Simulation summary

Task: estimate the PBEsol on HSE06 geometries result for a nearest-neighbor Cᵢ–Sc_Si pair in 4H-SiC in P6₃mc (4H polytype, charge -2, spin 1/2, on the quasi-cubic site of Si, about Cs symmetry, nucleus: Sc with 5 C at 2.09 to 2.17 Å, part of the defect, 2.09 Å from the atom with the most spin) (remark: transition-metal guests' couplings missed their lab check).
Answer: isotropic ⁴⁵Sc hyperfine coupling constant A_iso -10.2 MHz and axial ⁴⁵Sc HFC parameter b (A_∥ = A_iso + 2b) 19.4 MHz